First-principles data

Sn3Ge3N8 (space group Pm) was studied in BLYP (remark: doubtful), where its reciprocal of the direction-averaged inverse hole effective mass equals 2.408 m_e.
Within PBEsol+D3(BJ), AlBNAs (space group P-6m2) is found to have a reciprocal of the direction-averaged inverse hole effective mass of 0.163 m_e.
Within DFT (PBEsol), Al1 In1 O3 (space group R32, no. 155) (+1% biaxial strain in the (0001) plane) (remark: doubtful) is found to have a reciprocal of the direction-averaged inverse hole effective mass of 1.785 m_e.
Rh2O3 (space group R-3c) (+3% biaxial strain in the (0001) plane) was studied in DFT (PBE) (remark: doubtful: the gap is so narrow that the bands may be inverted), where its reciprocal of the direction-averaged inverse hole effective mass equals 1.975 m_e.
S1 Se4 Zn5 (space group I-4m2, no. 119) was studied in DFT (PBEsol), where its reciprocal of the direction-averaged inverse hole effective mass equals 0.245 m_e.
Al3 As5 Ga2 (space group I-4m2, no. 119) (+1.6% biaxial strain in the (001) plane) was studied in AM05, where its reciprocal of the direction-averaged inverse hole effective mass equals 0.136 m_e.
Within DFT-LDA, Al1 Cu2 In1 Te4 (space group I-4, no. 82) (-2.4% uniaxial strain along [110]) is found to have a reciprocal of the direction-averaged inverse hole effective mass of 0.113 m_e.
Within r2SCAN meta-GGA, Ba1 Hf2 O6 Sr1 (space group P4/mmm, no. 123) (+3% shear strain between [110] and [001]) (remark: doubtful) is found to have a reciprocal of the direction-averaged inverse hole effective mass of 1.294 m_e.
Within TPSS, Al2 Ga1 Lu1 O6 (space group R3, no. 146) is found to have a reciprocal of the direction-averaged inverse hole effective mass of 1.628 m_e.
Within DFT (PBEsol), Ca3 Hf1 O9 Ti2 (space group P-3m1, no. 164) is found to have a reciprocal of the direction-averaged inverse hole effective mass of 1.268 m_e.
rock-salt RbBr (at 1 GPa) was studied in DFT-LDA, where its reciprocal of the direction-averaged inverse hole effective mass equals 1.193 m_e.
Within r2SCAN meta-GGA, Cd6 S5 Se1 (space group P3m1, no. 156) is found to have a reciprocal of the direction-averaged inverse hole effective mass of 0.450 m_e.
O5 Ta2 (space group Cmmm, no. 65) (+3% uniaxial strain along [100]) was studied in DFT (PBE), where its reciprocal of the direction-averaged inverse hole effective mass equals 2.314 m_e, its E_strain equals 9.473 meV atom⁻¹ and its applied uniaxial stress (σ > 0 for tension) equals 7.352 GPa.
SiSn (space group P3m1) (-0.5% biaxial strain in the (0001) plane) was studied in DFT (PBEsol) (remark: doubtful: the gap is so narrow that the bands may be inverted), where its reciprocal of the direction-averaged inverse hole effective mass equals 0.110 m_e.
Within DFT (PBEsol), Al1 Ga2 O6 Sc1 (space group R3, no. 146) (remark: doubtful) is found to have a reciprocal of the direction-averaged inverse hole effective mass of 1.853 m_e.
Al1 Ga1 O6 Sc2 (space group R3, no. 146) was studied in DFT (PBE), where its reciprocal of the direction-averaged inverse hole effective mass equals 1.854 m_e.